Crystal; Space group; System; Theory; Remark; Result
MnSeF; P3m1; +0.75% shear, axes [11-20] and [1-100]; LDA; -; "density of states within about 0.2 eV of the Fermi level 0.436 states/eV per atom; mean Fermi velocity 2.653 10⁵ m/s; spin polarisation near the Fermi level 65.09 %; largest spin moment on one atom 3.823 μB; energy relative to the unstrained cell 0.072 meV/atom; shear stress 0.190 GPa"
Ti2O3; Immm; -; optB86b-vdW+U; -; density of states within about 0.2 eV of the Fermi level 0.456 states/eV per atom
InRu2Y3; P4/mmm; (110) biaxial strain, ε = +1%; BEEF-vdW; -; "density of states within about 0.2 eV of the Fermi level 0.559 states/eV per atom; energy relative to the unstrained cell 1.464 meV/atom; mean in-plane stress, positive in tension 1.128 GPa"
LaPtAlSi2; I4mm; -; r2SCAN; -; "density of states within about 0.2 eV of the Fermi level 0.328 states/eV per atom; Drude plasma energy (mean over directions) 4.775 eV; Drude plasma energy (in the basal plane) 5.183 eV; Drude plasma energy (along c) 3.833 eV; resistivity times mean free path, ρλ (mean over directions) 16.16 10⁻¹⁶ Ω m²; resistivity times mean free path, ρλ (in the basal plane) 13.79 10⁻¹⁶ Ω m²"
Cu2NiTa; P4/mmm; constrained to the TaNiAl2 lattice; PBEsol; -; "density of states within about 0.2 eV of the Fermi level 0.782 states/eV per atom; mean Fermi velocity 3.445 10⁵ m/s; Drude plasma energy (mean over directions) 5.136 eV; Drude plasma energy (in the basal plane) 5.473 eV; Drude plasma energy (along c) 4.384 eV; resistivity times mean free path, ρλ (mean over directions) 8.450 10⁻¹⁶ Ω m²"
GaSr2O4; I4/mmm; constrained to the Sr2AlO4 lattice; HSE12s; doubtful: the average over energy may be far from the value at the Fermi level itself, and can even change the other way; density of states within about 0.2 eV of the Fermi level 0.893 states/eV per atom
omega-Ti; -; uniaxial strain ε = +1.2% along [1-100]; HSE06; doubtful: the average over energy may be far from the value at the Fermi level itself, and can even change the other way; density of states within about 0.2 eV of the Fermi level 0.409 states/eV per atom
AgCa2Si; Fm-3m; -; r2SCAN+SOC; -; "density of states within about 0.2 eV of the Fermi level 0.397 states/eV per atom; mean Fermi velocity 5.485 10⁵ m/s"
GaCu2BaGe; I-4m2; -; PBEsol; -; "density of states within about 0.2 eV of the Fermi level 0.557 states/eV per atom; shear modulus (Hill average) 27.54 GPa; Young's modulus (Hill average) 71.71 GPa; elastic constant C11 111.6 GPa; elastic constant C12 22.00 GPa; elastic constant C13 48.58 GPa"
Al2ZnPtSr; I4mm; -; HSE06; -; "density of states within about 0.2 eV of the Fermi level 0.449 states/eV per atom; shear modulus (Hill average) 31.44 GPa; Young's modulus (Hill average) 81.84 GPa; elastic constant C11 99.08 GPa; elastic constant C12 41.45 GPa; elastic constant C13 57.96 GPa"
In3Rh2La3; P-62m; -; PBEsol; -; "density of states within about 0.2 eV of the Fermi level 0.712 states/eV per atom; shear modulus (Hill average) 26.94 GPa; Young's modulus (Hill average) 72.17 GPa; elastic constant C11 108.5 GPa; elastic constant C12 61.37 GPa; elastic constant C13 60.94 GPa"
AgCu2; P-3m1; -; PBEsol; doubtful; density of states within about 0.2 eV of the Fermi level 0.337 states/eV per atom